[LAK on r²SCAN geometries] non-crystalline InGaZnO₄, O atom (neighbours Ga at 1.87 Å (which has 4 O), Ga at 1.90 Å (4 O), In at 2.13 Å (5 O); 2.42 Å from the defect) at an O vacancy (charge +2; the missing O was bonded to 3 In and 1 Ga; nearest metals In at 2.2 Å, Ga at 2.4 Å, In at 2.4 Å, In at 2.6 Å and Ga at 3.4 Å) (remark: such values missed their lab check; a learned potential made the glass): ¹⁷O QCC (C_Q) = 6.54 MHz, ηQ = 0.18